DFT results

DFT-LDA predicts that ordered Mg₀.₅Zn₀.₅GeAs₂ (I4̄, no. 82) (remark: doubtful: the gap is so narrow that the bands may be inverted) has a reciprocal of the direction-averaged inverse hole effective mass of 0.057 m₀.
MS1 predicts that BeGeN₂ (I4̄2d, no. 122) has a reciprocal of the direction-averaged inverse hole effective mass of 0.545 m₀.
r²SCAN predicts that Cs2NaInBr4 (P2/m) has a reciprocal of the direction-averaged inverse hole effective mass of 1.140 m₀.
rMS-RPBEl predicts that HgAgPSe₄ (Pc, no. 7) has a reciprocal of the direction-averaged inverse hole effective mass of 0.722 m₀.
GGA-PBEsol gives HfTi2O6 (Cm) a reciprocal of the direction-averaged inverse hole effective mass of 1.580 m₀.
r²SCAN gives AlRhF₆ (R3̄, no. 148) (remark: doubtful) a reciprocal of the direction-averaged inverse hole effective mass of 6.190 m₀.
GGA-PBEsol predicts that half-Heusler IrNbGe (remark: doubtful) has a reciprocal of the direction-averaged inverse hole effective mass of 0.665 m₀.
r²SCAN gives CsInTe2 (C2) a reciprocal of the direction-averaged inverse hole effective mass of 0.626 m₀, a G_Hill of 3.46 GPa, an E_Hill of 9.15 GPa, an isotropic Poisson ratio (VRH) of 0.323 and a polycrystalline longitudinal sound velocity of 1.821 km/s.
GGA-PBEsol gives ordered Cd₀.₂Zn₀.₈S₀.₄Te₀.₆ (Cm, no. 8) (remark: doubtful) a reciprocal of the direction-averaged inverse hole effective mass of 0.207 m₀.
r²SCAN+D3(BJ) predicts that Pt₃ZrS₃Se₅ (Pm, no. 6) has a reciprocal of the direction-averaged inverse hole effective mass of 0.713 m₀.
N12 predicts that ordered CdS₀.₇₅Te₀.₂₅ (Cm, no. 8) (remark: doubtful) has a reciprocal of the direction-averaged inverse hole effective mass of 0.299 m₀.
r²SCAN+D3(BJ)-ATM gives AgYTeSe (Cmm2, no. 35) a reciprocal of the direction-averaged inverse hole effective mass of 0.472 m₀ and a highest zone-center phonon frequency of the computed cell of 187.6 cm-1.
DFT-LDA predicts that SnSc₄O₈ (C2/m, no. 12) has a reciprocal of the direction-averaged inverse hole effective mass of 4.184 m₀.
rVV10 predicts that Sc3InO4Cl2Br2 (Fmm2) (remark: doubtful) has a reciprocal of the direction-averaged inverse hole effective mass of 1.645 m₀.
HLE17 gives MgBa₂S₂Br₂ (I4/mmm, no. 139) a reciprocal of the direction-averaged inverse hole effective mass of 0.963 m₀.
DFT-LDA gives GaAl6P4As3 (R3m) a reciprocal of the direction-averaged inverse hole effective mass of 0.320 m₀.